[LAK on r²SCAN geometries] InGaZnO4 (amorphous, quench rate = 270 K/ps), In atom (with a share of the trapped electrons; neighbours O at 2.15, 2.20, 2.20 and 2.24 Å; nearest metal Zn at 2.83 Å; 1.75 Å from the defect) at an O vacancy (charge 0; the missing O was bonded to 1 In and 2 Zn; nearest metals Zn at 1.4 Å, In at 1.7 Å, Zn at 1.8 Å, In at 3.2 Å and Zn at 3.5 Å) (remark: such values missed their lab check, which had only other elements; a learned potential made the glass; the structure isn't a minimum in HSE06): QCC C_Q for In-115 = 164 MHz, asymmetry η_Q of the quadrupole coupling tensor = 0.57